First-principles data

We ran r2SCAN+rVV10 on YB<sub>6</sub> (111) on a Mo (111) substrate and found that its interfacial work of separation is 3.24 J/m2, its shortest interfacial contact distance is 2.06 Å and its contact potential difference is 0.0787 eV.
When I4/m Ti5Se4(100) on I4/m Nb5Se4(100), fit 3 is calculated with r2SCAN+rVV10, the interfacial work of separation is 2.12 J/m2, the shortest interfacial contact distance is 2.53 Å and the contact potential difference is -0.624 eV.
We ran DFT-r2SCAN on Ni<sub>3</sub>Ge on Si (111) and found that its areal energy density of the interface is -0.282 J/m2.
We ran r2SCAN+rVV10 on Li (110) on a SrGa<sub>4</sub> (112) substrate and found that its interfacial work of separation is 1.38 J/m2, its shortest interfacial contact distance is 2.58 Å and its contact potential difference is -0.586 eV.
We ran a dielectric-dependent hybrid with spin–orbit coupling on a CaSnO<sub>3</sub>/SrGe<sub>0.5</sub>Ti<sub>0.5</sub>O<sub>3</sub> heterostructure grown on SrTiO<sub>3</sub>(001) (remark: this method failed a lab check: barrier for electrons) and found that its CBO (SrGe0.5Ti0.5O3 − CaSnO3) is 0.236 eV.
We ran r2SCAN+rVV10 with HSE06 band edges on the Zr<sub>3</sub>O (10-11)/HgF<sub>2</sub> (100) contact (remark: this method failed a lab check: a barrier's change between two metals on one substrate) and found that its electron barrier height is -0.370 eV and its hole barrier height is 2.85 eV.
When a GeH/SnSe<sub>2</sub> heterobilayer is calculated with r2SCAN+rVV10 (remark: unreliable, as it has next to no gap), the interlayer binding energy is 8.45 meV/Å², the interlayer separation is 2.72 Å and the interfacial dipole is -0.327 eV.
We ran r2SCAN+rVV10 on GaAs (110) on a PbSe (100) substrate and found that its interfacial work of separation is 0.358 J/m2, its shortest interfacial contact distance is 2.51 Å and its interfacial dipole is 0.390 eV.